Relaxed structures from a DFT study of these cases:
- a C dangling bond (backed by three Si) with added F near the interface of SiO2 on 4H-SiC(11-20)
- a C dangling bond (backed by three Si) near the interface of SiO2 on 4H-SiC(11-20)

They can include metastable forms and reference structures, such as a clean host or a free molecule. Learned potentials proposed many of the starting structures, and made any amorphous part.

A periodic cell (C80FH3O57Si106), relaxed in HSE06:
247
Lattice="10.6618 0 0 0 10.0772 0 0.455 0.5969 26.1351" pbc="T T T"
C 8.112 2.118 0.547
Si 2.806 0.166 0.638
C 2.828 2.079 0.599
C 6.417 9.524 0.614
Si 8.118 0.212 0.729
Si 4.57 5.185 0.713
C 4.556 7.082 0.659
Si 6.347 7.622 0.673
Si 1.018 2.596 0.772
Si 6.337 2.727 0.786
C 0.876 4.51 0.799
C 6.335 4.598 0.838
Si 9.868 5.362 0.84
C 10.059 7.223 0.758
C 1.075 9.54 0.769
Si 1.185 7.699 0.895
Si 0.124 0.177 2.242
Si 5.448 0.151 2.164
Si 3.696 2.671 2.193
Si 9.014 2.729 2.155
C 3.683 4.556 2.24
C 7.274 7.111 2.232
Si 3.724 7.713 2.25
Si 9.05 7.778 2.247
C 3.674 9.617 2.206
C 9.015 9.662 2.243
C 5.46 2.039 2.269
C 0.115 2.062 2.277
C 9.004 4.619 2.307
Si 1.916 5.167 2.303
Si 7.235 5.228 2.329
C 1.986 7.034 2.371
C 2.792 2.062 3.745
C 8.129 2.088 3.732
C 6.355 9.618 3.728
Si 2.801 0.168 3.755
Si 8.124 0.197 3.768
Si 1.012 2.68 3.803
Si 6.346 2.682 3.792
C 1.01 4.562 3.821
C 6.339 4.573 3.827
Si 4.573 5.203 3.786
Si 9.904 5.217 3.824
C 4.612 7.101 3.778
C 9.917 7.117 3.793
Si 1.037 7.72 3.826
Si 6.379 7.735 3.771
C 1.028 9.611 3.773
Si 0.132 0.169 5.314
Si 5.462 0.168 5.287
C 0.125 2.06 5.33
C 5.459 2.06 5.321
Si 3.682 2.684 5.296
Si 9.014 2.694 5.299
C 3.683 4.575 5.319
C 9.015 4.581 5.342
Si 1.912 5.205 5.342
Si 7.239 5.21 5.343
C 1.923 7.1 5.349
C 7.254 7.106 5.314
Si 3.7 7.725 5.31
Si 9.024 7.736 5.323
C 3.688 9.614 5.296
C 9.012 9.626 5.305
Si 2.797 0.168 6.838
Si 8.125 0.174 6.843
C 2.792 2.063 6.834
C 8.123 2.067 6.839
C 4.585 7.101 6.842
Si 6.359 7.729 6.845
C 6.35 9.617 6.832
Si 1.015 2.687 6.865
Si 6.346 2.687 6.858
C 1.02 4.576 6.872
C 6.35 4.577 6.87
Si 4.577 5.207 6.855
Si 9.909 5.211 6.867
C 9.915 7.107 6.856
Si 1.029 7.728 6.87
C 1.02 9.617 6.852
C 5.455 2.063 8.393
C 10.785 2.066 8.404
Si 3.679 2.686 8.374
Si 9.01 2.691 8.384
C 3.688 4.575 8.389
C 9.019 4.579 8.394
Si 1.915 5.208 8.404
Si 7.244 5.21 8.398
C 1.92 7.103 8.398
C 7.25 7.104 8.379
Si 3.695 7.725 8.375
Si 9.024 7.731 8.388
C 3.683 9.614 8.375
C 9.013 9.619 8.379
Si 5.458 10.246 8.375
Si 10.789 10.25 8.39
C 2.784 2.058 9.899
C 8.116 2.066 9.92
Si 1.011 2.69 9.948
Si 6.341 2.688 9.935
C 1.027 4.578 9.94
C 6.358 4.577 9.933
Si 4.583 5.205 9.924
Si 9.915 5.21 9.921
C 4.591 7.098 9.897
C 9.923 7.105 9.918
Si 1.032 7.73 9.93
Si 6.365 7.728 9.912
C 1.012 9.622 9.928
C 6.344 9.618 9.913
Si 2.789 10.243 9.914
Si 8.12 10.248 9.914
Si 3.665 2.68 11.43
C 7.28 7.105 11.438
Si 3.703 7.714 11.425
C 3.676 9.604 11.45
C 9.005 9.623 11.447
Si 5.44 10.252 11.448
C 5.44 2.067 11.475
C 10.769 2.081 11.505
Si 8.999 2.692 11.456
C 3.694 4.563 11.457
C 9.032 4.58 11.451
Si 1.928 5.211 11.474
Si 7.255 5.209 11.462
C 1.929 7.104 11.456
Si 9.05 7.736 11.454
Si 10.78 10.259 11.468
C 2.731 2.035 12.905
C 4.649 7.037 12.893
Si 6.382 7.741 12.948
C 8.079 2.048 12.983
Si 6.326 2.688 13.03
C 1.079 4.623 13.043
C 6.376 4.572 13.013
Si 4.596 5.16 13.001
Si 9.948 5.233 12.963
C 9.954 7.115 12.995
Si 1.073 7.745 13.006
C 0.997 9.621 13
C 6.302 9.631 12.979
Si 2.763 10.233 12.982
Si 8.081 10.228 12.978
Si 1.013 2.725 13.054
Si 3.566 2.597 14.426
Si 8.974 2.734 14.426
Si 3.859 7.686 14.391
C 9.033 4.614 14.467
Si 7.281 5.304 14.49
C 2.076 7.21 14.526
C 7.259 7.164 14.495
Si 9.019 7.703 14.517
C 3.711 9.527 14.479
C 8.985 9.559 14.457
Si 10.694 10.219 14.5
C 5.353 2.045 14.556
C 10.718 2.04 14.579
C 3.722 4.5 14.583
Si 1.991 5.33 14.59
Si 5.441 10.225 14.567
H 8.492 9.936 15.36
H 2.874 2.085 15.624
O 4.759 7.274 15.726
O 0.958 5.064 15.815
O 9.697 6.923 15.839
O 0.559 9.465 15.849
O 3.055 9.483 15.786
O 6.198 9.473 15.819
O 8.452 2.343 15.946
O 5.472 2.693 15.851
O 6.425 5.011 15.85
Si 10.014 5.316 15.901
O 0.332 2.441 15.963
Si 4.986 4.279 15.984
Si 6.293 7.83 15.966
Si 1.783 8.412 15.954
Si 9.684 2.811 16.919
O 9.601 4.426 17.202
O 1.666 7.624 17.348
O 4.359 4.587 17.426
O 6.935 7.51 17.425
O 9.683 2.061 18.311
Si 1.731 7.804 18.95
Si 7.16 8.133 18.918
Si 4.551 4.272 18.991
O 8.605 8.874 18.984
O 3.309 8.041 19.221
O 5.852 9.064 19.15
O 4.058 2.788 19.302
O 0.627 8.927 19.341
O 6.11 4.364 19.374
O 3.697 10.43 19.656
O 1.396 6.494 19.848
Si 9.316 2.127 19.877
O 3.703 5.289 19.884
Si 4.405 9.026 19.864
Si 9.838 9.222 19.999
O 7.77 2.485 20.11
O 7.191 7.091 20.143
Si 3.327 1.756 20.274
O 1.745 2.038 20.253
O 9.683 0.68 20.441
Si 6.885 3.716 20.64
O 10.175 3.226 20.678
Si 2.452 5.71 20.806
Si 0.977 2.998 21.298
O 7.749 4.881 21.328
O 1.711 4.427 21.433
O 9.757 8.434 21.397
O 4.602 8.647 21.418
Si 7.188 6.366 21.588
O 5.842 3.237 21.749
O 3.747 1.799 21.831
O 3.04 6.609 22.023
O 5.677 6.376 22.18
Si 4.422 7.376 22.396
Si 5.051 2.201 22.679
O 8.136 7.019 22.72
O 0.937 2.273 22.754
Si 9.02 8.362 22.823
O 5.957 0.916 22.977
O 8.033 9.587 23.149
Si 7.231 0.664 23.939
O 4.423 7.921 23.913
O 8.113 2.027 23.965
O 10.153 8.282 23.982
O 4.649 2.872 24.077
O 10.073 3.777 24.091
Si 0.872 3.079 24.152
O 2.309 3.829 24.261
O 7.611 4.555 24.463
Si 8.672 3.309 24.777
Si 3.687 3.62 25.12
Si 3.997 8.409 25.381
Si 10.305 8.977 25.424
O 6.505 10.467 25.391
O 4.369 5.046 25.532
Si 7.764 5.787 25.53
O 7.449 7.407 25.483
O 3.924 10.047 25.499
O 9.141 10.098 25.549
O 0.761 2.431 25.64
O 0.947 9.978 25.573
O 9.37 5.649 25.717
F 1.808 5.653 25.727
O 2.499 7.896 25.703
H 6.034 2.873 25.757

A periodic cell (C80FH3O57Si106, charge -1, net moment 1 μB), relaxed in HSE06:
247
Lattice="10.6618 0 0 0 10.0772 0 0.455 0.5969 26.1351" pbc="T T T"
Si 10.311 5.525 0.014
C 2.81 2.094 0.619
C 8.084 2.104 0.569
C 10.09 7.272 0.615
C 6.43 9.499 0.63
Si 2.818 0.178 0.651
Si 8.121 0.21 0.744
C 4.56 7.079 0.689
Si 6.354 7.599 0.693
Si 0.989 2.655 0.815
Si 6.313 2.712 0.811
Si 4.544 5.189 0.767
C 1.103 9.551 0.757
C 0.83 4.489 0.921
C 6.29 4.576 0.872
Si 1.201 7.71 0.887
Si 5.454 0.129 2.18
Si 0.129 0.151 2.242
Si 3.684 2.666 2.212
Si 9.023 2.719 2.171
C 7.288 7.067 2.229
Si 9.078 7.688 2.175
C 3.679 9.607 2.219
C 9.028 9.601 2.23
C 0.111 2.013 2.301
C 5.447 2.015 2.292
C 3.651 4.547 2.274
Si 1.859 5.154 2.293
Si 7.279 5.178 2.329
Si 3.716 7.701 2.267
C 8.984 4.519 2.397
C 1.974 7.032 2.375
C 8.125 2.028 3.748
C 6.362 9.579 3.736
Si 8.136 0.146 3.762
Si 2.802 0.15 3.764
C 2.789 2.039 3.765
Si 1.006 2.663 3.812
Si 6.355 2.655 3.802
C 6.335 4.545 3.839
Si 4.569 5.176 3.798
Si 9.914 5.169 3.795
C 4.616 7.077 3.787
C 9.926 7.078 3.766
Si 1.035 7.694 3.829
Si 6.393 7.696 3.764
C 1.034 9.582 3.781
C 1.024 4.54 3.862
Si 0.136 0.143 5.313
Si 5.47 0.14 5.289
C 0.127 2.032 5.347
C 5.461 2.031 5.335
Si 3.685 2.661 5.305
Si 9.014 2.668 5.296
C 3.688 4.55 5.343
Si 7.251 5.175 5.342
C 7.261 7.074 5.317
Si 3.705 7.7 5.314
Si 9.035 7.697 5.3
C 3.694 9.589 5.306
C 9.022 9.587 5.309
C 9.025 4.555 5.362
Si 1.915 5.177 5.358
C 1.929 7.074 5.359
C 2.796 2.038 6.849
Si 6.368 7.7 6.842
C 6.358 9.589 6.839
Si 2.802 10.222 6.841
Si 8.134 10.222 6.838
C 8.128 2.038 6.851
Si 1.018 2.663 6.871
Si 6.353 2.661 6.861
C 1.027 4.551 6.896
C 6.358 4.55 6.882
Si 4.586 5.181 6.862
Si 9.914 5.182 6.871
C 4.593 7.076 6.851
C 9.922 7.079 6.854
Si 1.034 7.702 6.87
C 1.026 9.591 6.86
C 5.461 2.039 8.404
C 10.79 2.042 8.418
Si 3.684 2.662 8.38
Si 9.015 2.667 8.387
C 3.695 4.551 8.403
C 9.026 4.555 8.409
Si 1.921 5.184 8.412
Si 7.253 5.184 8.4
C 1.927 7.08 8.407
C 7.258 7.079 8.385
Si 3.702 7.701 8.377
Si 9.033 7.705 8.381
C 3.69 9.59 8.384
C 9.02 9.594 8.385
Si 5.466 10.222 8.376
Si 10.795 10.226 8.391
C 2.79 2.036 9.911
C 8.122 2.043 9.931
Si 6.347 2.665 9.939
C 6.365 4.554 9.943
Si 4.591 5.182 9.929
Si 9.922 5.187 9.926
C 4.599 7.076 9.905
C 9.93 7.083 9.922
Si 1.038 7.708 9.931
Si 6.373 7.706 9.912
C 1.018 9.6 9.936
C 6.351 9.595 9.921
Si 2.796 10.221 9.916
Si 8.128 10.226 9.914
Si 1.016 2.668 9.953
C 1.034 4.556 9.955
Si 3.671 2.66 11.435
C 7.287 7.085 11.444
Si 3.711 7.693 11.427
C 5.447 2.047 11.485
C 10.775 2.061 11.517
Si 9.005 2.672 11.461
C 3.702 4.543 11.467
C 9.039 4.56 11.461
Si 1.936 5.191 11.48
Si 7.263 5.188 11.464
C 1.937 7.085 11.464
Si 9.057 7.716 11.453
C 3.683 9.584 11.457
C 9.012 9.603 11.453
Si 5.447 10.232 11.451
Si 10.787 10.239 11.471
C 2.737 2.017 12.916
C 4.657 7.018 12.899
Si 6.39 7.723 12.949
C 8.086 2.03 12.994
Si 6.332 2.669 13.036
C 6.383 4.553 13.02
Si 4.603 5.141 13.004
Si 9.956 5.215 12.966
C 9.961 7.097 12.999
Si 1.081 7.727 13.009
C 1.004 9.603 13.008
C 6.309 9.613 12.985
Si 2.77 10.215 12.986
Si 8.088 10.21 12.98
Si 1.019 2.706 13.062
C 1.087 4.605 13.053
Si 3.572 2.581 14.433
Si 8.98 2.718 14.435
Si 3.865 7.668 14.393
C 9.042 4.599 14.473
Si 7.29 5.287 14.491
C 7.267 7.147 14.498
C 2.083 7.194 14.533
Si 9.026 7.688 14.516
C 3.718 9.51 14.484
C 8.992 9.543 14.461
Si 10.7 10.204 14.504
C 5.359 2.029 14.565
C 10.723 2.025 14.591
C 3.73 4.484 14.588
Si 1.998 5.313 14.594
Si 5.448 10.208 14.57
H 8.499 9.918 15.365
H 2.881 2.073 15.634
O 4.765 7.257 15.729
O 0.966 5.051 15.822
O 9.706 6.913 15.841
O 3.062 9.467 15.791
O 6.204 9.456 15.824
O 5.477 2.679 15.862
O 6.438 4.994 15.853
Si 10.022 5.307 15.901
O 0.566 9.453 15.854
O 8.457 2.335 15.959
O 0.335 2.428 15.978
Si 4.995 4.267 15.986
Si 6.299 7.812 15.968
Si 1.789 8.398 15.959
Si 9.687 2.81 16.931
O 9.605 4.427 17.205
O 4.372 4.601 17.422
O 6.936 7.489 17.427
O 1.663 7.619 17.357
O 9.684 2.09 18.337
Si 7.153 8.137 18.912
O 8.571 8.931 18.942
Si 4.532 4.34 19
Si 1.698 7.854 18.955
O 5.833 9.044 19.138
O 3.253 8.166 19.234
O 3.927 2.912 19.345
O 0.577 8.971 19.303
O 6.089 4.365 19.396
O 3.812 0.458 19.664
O 3.73 5.441 19.837
Si 9.314 2.17 19.905
O 1.384 6.553 19.871
Si 4.404 9.08 19.88
Si 9.794 9.266 19.972
O 7.768 2.527 20.132
O 7.225 7.11 20.144
Si 3.303 1.805 20.307
O 1.703 1.979 20.307
O 9.655 0.712 20.453
O 10.185 3.256 20.71
Si 6.868 3.743 20.674
Si 2.469 5.764 20.794
Si 0.992 3.019 21.325
O 7.741 4.909 21.345
O 9.687 8.457 21.347
O 1.78 4.427 21.354
O 4.588 8.686 21.428
Si 7.202 6.402 21.603
O 5.824 3.264 21.779
O 3.71 1.863 21.86
O 3.045 6.64 22.028
O 5.682 6.419 22.164
Si 4.424 7.408 22.409
Si 5 2.266 22.73
O 8.146 7.06 22.732
O 0.977 2.374 22.808
Si 8.987 8.438 22.799
O 5.873 0.967 23.047
O 7.947 9.624 23.112
O 4.436 7.933 23.926
O 10.168 8.486 23.892
Si 7.181 0.691 23.96
O 8.055 2.053 23.968
O 4.545 2.974 24.085
O 10.006 3.786 24.098
Si 0.835 3.177 24.209
O 2.22 4.018 24.369
O 7.562 4.559 24.491
F 0.652 6.224 24.648
Si 8.624 3.313 24.818
Si 3.612 3.705 25.176
Si 4.002 8.382 25.41
Si 10.36 9.107 25.364
O 6.496 10.446 25.414
O 7.434 7.389 25.491
O 3.915 10.019 25.52
O 1.025 10.06 25.53
O 9.168 10.189 25.525
O 4.298 5.125 25.572
Si 7.724 5.768 25.587
O 0.734 2.49 25.672
O 2.518 7.803 25.722
H 5.998 2.86 25.785
O 9.281 5.561 25.879

A periodic cell (C80FH3O57Si106, charge -2), relaxed in HSE06:
247
Lattice="10.6618 0 0 0 10.0772 0 0.455 0.5969 26.1351" pbc="T T T"
Si 10.379 5.489 0.005
C 2.823 2.09 0.619
C 8.091 2.103 0.573
C 10.101 7.254 0.608
C 6.436 9.495 0.636
Si 2.821 0.187 0.65
C 4.567 7.078 0.689
Si 6.363 7.592 0.706
Si 8.127 0.211 0.75
Si 1.009 2.714 0.813
Si 6.323 2.714 0.817
C 0.972 4.505 0.816
Si 4.554 5.183 0.766
C 1.106 9.553 0.757
C 6.303 4.577 0.887
Si 1.205 7.707 0.883
Si 5.454 0.129 2.181
Si 0.127 0.167 2.234
Si 3.69 2.67 2.208
Si 9.019 2.761 2.177
Si 1.854 5.136 2.24
C 7.282 7.065 2.245
Si 9.082 7.663 2.169
C 3.68 9.604 2.221
C 9.031 9.592 2.23
C 0.11 2.029 2.291
C 5.452 2.013 2.298
C 3.662 4.546 2.279
Si 3.713 7.697 2.267
C 8.941 4.537 2.416
Si 7.278 5.166 2.362
C 1.976 7.028 2.372
C 6.36 9.577 3.742
Si 8.136 0.145 3.758
Si 2.798 0.152 3.758
C 2.788 2.041 3.765
C 8.123 2.02 3.755
Si 1.001 2.674 3.797
Si 6.355 2.657 3.806
C 1.016 4.547 3.847
Si 4.558 5.171 3.802
Si 9.89 5.16 3.775
C 4.611 7.075 3.793
C 9.925 7.077 3.772
Si 1.032 7.689 3.818
Si 6.388 7.694 3.766
C 1.031 9.583 3.778
C 6.308 4.544 3.863
Si 0.133 0.144 5.304
Si 5.467 0.14 5.285
C 0.124 2.033 5.345
C 5.454 2.029 5.342
Si 3.679 2.663 5.3
Si 9.011 2.671 5.29
Si 1.898 5.176 5.341
Si 7.247 5.17 5.342
C 7.259 7.072 5.324
Si 3.698 7.698 5.309
Si 9.033 7.694 5.295
C 3.69 9.588 5.308
C 9.02 9.584 5.313
C 3.671 4.55 5.35
C 9.022 4.554 5.378
C 1.924 7.075 5.359
Si 6.365 7.698 6.838
C 6.354 9.587 6.843
Si 2.798 10.221 6.836
Si 8.13 10.222 6.833
C 2.79 2.037 6.852
C 8.123 2.037 6.855
Si 1.012 2.664 6.863
Si 6.348 2.66 6.859
C 6.35 4.549 6.89
C 1.02 4.551 6.898
Si 4.577 5.179 6.858
Si 9.907 5.179 6.871
C 4.588 7.075 6.854
C 9.918 7.077 6.859
Si 1.029 7.701 6.864
C 1.022 9.591 6.861
C 5.455 2.037 8.409
C 10.785 2.041 8.42
Si 3.679 2.662 8.376
Si 9.01 2.667 8.384
C 3.689 4.55 8.408
C 9.02 4.554 8.419
Si 1.915 5.183 8.406
Si 7.247 5.182 8.399
C 1.922 7.08 8.409
C 7.254 7.078 8.39
Si 3.698 7.7 8.373
Si 9.028 7.704 8.377
C 3.686 9.589 8.386
C 9.015 9.593 8.387
Si 5.462 10.221 8.372
Si 10.79 10.226 8.385
C 2.784 2.035 9.914
C 8.117 2.042 9.934
Si 1.011 2.667 9.949
Si 6.342 2.664 9.937
C 6.359 4.553 9.948
Si 4.585 5.181 9.927
Si 9.917 5.186 9.925
C 4.594 7.075 9.908
C 9.925 7.082 9.926
Si 1.034 7.707 9.928
Si 6.369 7.704 9.909
C 1.013 9.6 9.938
C 6.347 9.594 9.923
Si 2.791 10.22 9.913
Si 8.123 10.225 9.911
C 1.03 4.555 9.958
Si 3.666 2.659 11.434
C 7.283 7.084 11.447
Si 3.706 7.692 11.425
Si 5.443 10.231 11.449
C 5.441 2.045 11.488
C 10.77 2.06 11.52
Si 9 2.671 11.459
C 3.696 4.542 11.471
C 9.035 4.559 11.466
Si 1.931 5.189 11.477
Si 7.258 5.186 11.464
C 1.932 7.084 11.466
Si 9.053 7.715 11.451
C 3.678 9.583 11.459
C 9.007 9.602 11.456
Si 10.782 10.238 11.468
C 2.732 2.016 12.918
C 4.652 7.017 12.902
Si 6.386 7.721 12.948
C 8.08 2.029 12.996
Si 6.327 2.668 13.035
C 6.379 4.552 13.023
Si 4.598 5.14 13.004
Si 9.952 5.214 12.966
C 9.957 7.096 13.002
Si 1.077 7.726 13.008
C 0.999 9.602 13.009
C 6.305 9.612 12.987
Si 2.766 10.213 12.985
Si 8.084 10.209 12.979
Si 1.014 2.705 13.061
C 1.082 4.604 13.056
Si 3.568 2.58 14.433
Si 8.975 2.717 14.434
Si 3.861 7.668 14.394
C 9.037 4.598 14.475
Si 7.285 5.286 14.491
C 7.262 7.146 14.5
C 2.079 7.193 14.535
Si 9.022 7.686 14.516
C 3.714 9.509 14.484
C 8.988 9.541 14.462
Si 10.696 10.202 14.503
C 5.354 2.028 14.567
C 10.717 2.024 14.592
C 3.725 4.482 14.592
Si 1.993 5.312 14.595
Si 5.444 10.206 14.569
H 8.495 9.917 15.366
H 2.88 2.073 15.637
O 4.761 7.257 15.732
O 0.961 5.05 15.824
O 9.701 6.912 15.843
O 3.058 9.467 15.793
O 6.199 9.455 15.825
O 5.474 2.677 15.864
O 6.435 4.992 15.854
Si 10.017 5.306 15.901
O 0.562 9.453 15.855
O 8.45 2.336 15.957
O 0.327 2.426 15.98
Si 4.992 4.266 15.99
Si 6.296 7.811 15.969
Si 1.785 8.396 15.96
Si 9.678 2.808 16.931
O 9.6 4.426 17.206
O 4.375 4.599 17.427
O 6.935 7.488 17.427
O 1.661 7.619 17.359
O 9.668 2.086 18.334
Si 7.155 8.133 18.915
O 8.571 8.93 18.939
Si 4.536 4.344 19.009
Si 1.699 7.859 18.958
O 5.835 9.04 19.136
O 3.252 8.185 19.227
O 0.574 8.971 19.3
O 3.924 2.92 19.354
O 6.093 4.364 19.401
O 3.836 0.47 19.672
O 3.735 5.454 19.833
Si 9.311 2.171 19.908
O 1.391 6.558 19.873
Si 4.408 9.085 19.886
Si 9.791 9.264 19.976
O 7.767 2.529 20.141
O 7.229 7.105 20.144
Si 3.312 1.809 20.323
O 1.711 1.969 20.306
O 9.653 0.712 20.448
O 10.195 3.257 20.693
Si 6.866 3.744 20.688
Si 2.474 5.763 20.799
Si 0.996 3.009 21.326
O 1.786 4.419 21.334
O 7.745 4.912 21.347
O 9.683 8.455 21.346
O 4.589 8.681 21.428
Si 7.205 6.405 21.611
O 5.817 3.27 21.785
O 3.716 1.869 21.873
O 3.049 6.64 22.029
O 5.681 6.418 22.156
Si 4.427 7.408 22.42
O 8.145 7.07 22.731
Si 5.003 2.273 22.756
O 0.971 2.357 22.797
Si 8.99 8.448 22.808
O 5.884 0.974 23.046
O 7.948 9.634 23.103
O 4.45 7.942 23.927
O 10.176 8.507 23.884
Si 7.19 0.698 23.971
O 8.058 2.06 23.975
O 4.557 2.972 24.109
O 10.015 3.767 24.075
Si 0.852 3.177 24.205
O 2.252 3.996 24.29
O 7.58 4.566 24.505
F 0.636 6.244 24.603
Si 8.642 3.319 24.831
Si 3.602 3.726 25.188
Si 4.012 8.391 25.417
Si 10.363 9.101 25.375
O 6.503 10.436 25.416
O 4.346 5.126 25.548
O 7.47 7.383 25.515
O 3.929 10.028 25.521
O 1.017 10.07 25.533
O 9.163 10.179 25.527
Si 7.77 5.76 25.622
O 0.761 2.513 25.671
O 2.523 7.831 25.705
H 6.004 2.858 25.795
O 9.331 5.532 25.863

A periodic cell (C80FH4O57Si106, net moment 1 μB), relaxed in HSE06:
248
Lattice="10.6618 0 0 0 10.0772 0 0.455 0.5969 26.1351" pbc="T T T"
C 8.103 2.112 0.531
Si 2.798 0.15 0.622
C 2.825 2.075 0.581
C 6.414 9.518 0.612
Si 8.115 0.207 0.722
Si 4.57 5.187 0.728
C 4.55 7.075 0.659
C 10.048 7.219 0.745
Si 6.342 7.619 0.669
C 1.075 9.512 0.741
Si 1.023 2.635 0.774
Si 6.33 2.724 0.776
C 0.934 4.529 0.784
C 6.335 4.594 0.829
Si 9.922 5.35 0.799
Si 1.173 7.669 0.895
Si 9.021 2.726 2.142
Si 5.444 0.145 2.159
Si 0.126 0.168 2.215
Si 3.696 2.664 2.18
C 3.683 4.549 2.24
C 7.271 7.106 2.224
Si 3.717 7.713 2.25
Si 9.046 7.77 2.24
C 3.671 9.615 2.188
C 9.013 9.656 2.229
C 5.46 2.033 2.256
C 0.118 2.051 2.258
C 9.027 4.617 2.276
Si 1.911 5.158 2.293
Si 7.25 5.223 2.317
C 1.983 7.028 2.373
Si 2.801 0.164 3.747
C 2.792 2.058 3.723
C 8.132 2.085 3.715
C 1.026 9.606 3.741
C 6.352 9.615 3.718
Si 8.118 0.193 3.755
Si 1.01 2.672 3.793
Si 6.353 2.679 3.779
C 1.014 4.554 3.818
C 6.347 4.57 3.814
Si 4.579 5.207 3.776
Si 9.91 5.21 3.812
C 4.613 7.101 3.768
C 9.915 7.112 3.785
Si 1.036 7.718 3.823
Si 6.376 7.733 3.764
Si 0.12 0.148 5.282
Si 5.455 0.165 5.279
C 0.121 2.048 5.317
C 5.466 2.059 5.303
Si 3.696 2.702 5.259
Si 9.014 2.686 5.289
C 3.692 4.585 5.301
C 9.013 4.574 5.332
Si 1.915 5.199 5.333
Si 7.239 5.205 5.335
C 1.924 7.084 5.339
C 7.249 7.1 5.308
Si 3.696 7.726 5.303
Si 9.018 7.733 5.316
C 3.688 9.608 5.283
C 8.999 9.623 5.287
Si 2.783 0.165 6.848
Si 8.131 0.17 6.836
C 2.825 2.101 6.77
C 8.113 2.066 6.832
Si 6.342 2.681 6.845
Si 4.576 5.205 6.842
C 4.586 7.089 6.833
Si 1.015 7.709 6.85
Si 6.353 7.73 6.836
C 0.973 9.552 6.772
C 6.361 9.616 6.82
Si 1.01 2.691 6.853
C 1.015 4.58 6.869
C 6.347 4.571 6.866
Si 9.899 5.207 6.86
C 9.898 7.093 6.854
F 1.898 0.802 8.385
C 5.459 2.055 8.394
C 10.71 2.108 8.409
Si 3.68 2.692 8.367
Si 8.976 2.712 8.379
C 3.69 4.582 8.392
C 8.996 4.592 8.396
Si 1.91 5.211 8.399
Si 7.232 5.219 8.389
C 1.915 7.104 8.402
C 7.238 7.109 8.382
Si 3.708 7.709 8.371
Si 9.018 7.734 8.383
C 3.766 9.553 8.378
C 9.008 9.617 8.382
Si 5.479 10.226 8.371
Si 0.15 10.25 8.385
C 8.104 2.066 9.937
Si 1.003 2.699 9.948
Si 6.338 2.686 9.923
C 6.353 4.574 9.939
Si 4.58 5.208 9.924
Si 9.906 5.21 9.915
C 4.593 7.089 9.914
C 9.908 7.094 9.924
Si 1.02 7.717 9.943
Si 6.361 7.731 9.912
C 6.357 9.619 9.934
Si 2.772 10.248 9.886
Si 8.129 10.245 9.914
C 2.816 2.107 9.969
C 1.021 4.586 9.953
C 0.968 9.564 10.012
C 7.279 7.103 11.45
Si 3.701 7.723 11.425
C 5.436 2.066 11.492
C 10.763 2.076 11.532
Si 3.673 2.714 11.453
Si 8.997 2.692 11.455
C 3.7 4.584 11.482
C 9.029 4.576 11.464
Si 1.928 5.217 11.477
Si 7.259 5.211 11.45
C 1.933 7.099 11.475
Si 9.051 7.738 11.454
C 3.678 9.607 11.467
C 8.996 9.625 11.471
Si 5.434 10.245 11.451
Si 10.774 10.242 11.495
C 2.737 2.044 12.932
C 4.654 7.054 12.912
C 8.064 2.043 13.022
Si 6.337 2.708 12.972
C 6.371 4.57 13.028
Si 4.599 5.186 12.997
Si 9.952 5.237 12.965
C 9.959 7.119 13.006
Si 6.39 7.738 12.953
Si 1.079 7.756 13.009
C 1.006 9.63 13.039
C 6.309 9.631 12.996
Si 2.772 10.238 12.984
Si 8.087 10.22 12.991
Si 1.003 2.73 13.064
C 1.083 4.627 13.059
Si 3.525 2.644 14.43
Si 3.873 7.694 14.408
Si 8.978 2.739 14.451
C 9.042 4.616 14.48
Si 7.299 5.3 14.492
C 2.088 7.232 14.54
C 7.265 7.154 14.508
Si 9.028 7.704 14.525
C 3.717 9.558 14.512
C 8.99 9.56 14.477
Si 10.7 10.223 14.523
C 10.72 2.045 14.599
C 3.729 4.517 14.594
Si 1.983 5.352 14.593
Si 5.489 10.188 14.587
C 5.354 2.025 14.651
H 8.501 9.932 15.384
H 2.911 2.115 15.665
O 4.766 7.264 15.746
O 5.512 2.68 15.84
O 0.967 5.081 15.828
O 3.062 9.509 15.801
O 6.443 4.971 15.855
Si 10.02 5.325 15.914
O 9.702 6.93 15.853
O 6.219 9.45 15.852
O 0.564 9.486 15.884
O 8.457 2.356 15.975
O 0.336 2.455 15.982
Si 4.974 4.325 15.984
Si 6.31 7.804 15.985
Si 1.785 8.43 15.969
Si 9.693 2.823 16.947
O 9.61 4.441 17.218
O 4.352 4.565 17.426
O 6.942 7.466 17.439
O 1.676 7.629 17.352
O 9.698 2.084 18.342
Si 7.158 8.107 18.928
Si 4.543 4.268 19.003
Si 1.718 7.8 18.956
O 8.594 8.863 18.983
O 5.845 9.032 19.143
O 3.289 8.05 19.239
O 3.977 2.813 19.301
O 0.609 8.912 19.349
O 6.107 4.313 19.359
O 3.734 10.44 19.62
O 1.389 6.472 19.827
Si 9.322 2.121 19.911
O 3.734 5.335 19.867
Si 4.404 9.022 19.869
Si 9.82 9.207 20.009
O 7.772 2.469 20.133
O 7.19 7.066 20.148
Si 3.302 1.735 20.267
O 1.712 1.974 20.272
O 9.674 0.663 20.45
Si 6.873 3.694 20.65
O 10.178 3.204 20.736
Si 2.46 5.708 20.785
Si 0.997 2.977 21.319
O 7.728 4.865 21.334
O 1.758 4.396 21.382
O 9.723 8.415 21.399
O 4.595 8.649 21.423
Si 7.169 6.35 21.599
O 5.804 3.229 21.738
O 3.729 1.77 21.816
O 3.017 6.615 22.006
O 5.65 6.362 22.163
Si 4.403 7.368 22.393
Si 5.009 2.206 22.683
O 8.107 7.011 22.728
O 1.017 2.314 22.798
Si 8.987 8.358 22.831
O 5.918 0.934 23.005
O 7.994 9.584 23.14
Si 7.207 0.667 23.946
O 8.091 2.027 23.948
O 4.392 7.883 23.913
O 4.537 2.918 24.035
O 10.13 8.277 23.974
O 10.044 3.772 24.062
Si 0.861 3.14 24.18
O 2.227 4.024 24.351
O 7.599 4.558 24.455
Si 8.652 3.304 24.773
Si 3.64 3.667 25.133
Si 3.956 8.345 25.39
Si 10.3 8.975 25.417
O 6.486 10.47 25.394
O 4.322 5.091 25.541
Si 7.771 5.785 25.529
O 7.449 7.404 25.478
O 0.963 9.949 25.534
O 3.869 9.981 25.483
O 9.144 10.106 25.534
O 0.766 2.452 25.641
H 6.016 2.889 25.741
O 9.379 5.638 25.699
O 2.469 7.74 25.71
H 1.914 5.527 26.05
